DFT results

When CoNiCuGa2 intermetallic (P3m1, no. 156) is calculated with HSE12s+SOC (remark: doubtful: the cell isn't fully relaxed), the calculated band gap is 0.00 eV.
We ran GGA-PBEsol on nickel cobalt silicide (NiCo2Si3) (P4/mmm, no. 123) (on the lattice of RuCo2Si3) and found that its calculated band gap is 0.00 eV.
We ran HSE on NaCaCO3F (P-6m2, no. 187) and found that its calculated band gap is 5.64 eV.
We ran SCAN on InAl2SbAs2 (P3m1, no. 156) and found that its calculated band gap is 0.61 eV.